Computed values

Crystal  System  Method  Remark  Harmonic wavenumber (intensity-weighted mean) [cm-1]
Si(100)-(2×1), with one OH and one H on each dimer, and every OH on the same side of the row  band of the rock of CH3 bonded to C (mixed with the N-C stretch of CH2 bonded to C and N; the 2nd highest in wavenumber of 3 such; 3 modes per cell) at the reacting site after the step O-H* + Hf(NEtMe)4 → O-Hf(NEtMe)3* + HNEtMe, 1.2 nm² cell  rev-vdW-DF2  the product may have lower forms  864
OH-terminated amorphous SiO$_{2}$ (4.1 OH nm⁻²)  band of the antisymmetric Si-Cl stretch of Cl bonded to Si (3 modes per cell) at the reacting site after the step O-H* + Si2Cl6 → O-Si(SiCl3)Cl2* + HCl (SiCl3 = trichlorosilyl), 1.5 nm² cell  PBEsol  such values missed their lab check in r2SCAN+rVV10; one small patch, and a learned potential made the glass; the product may have lower forms  586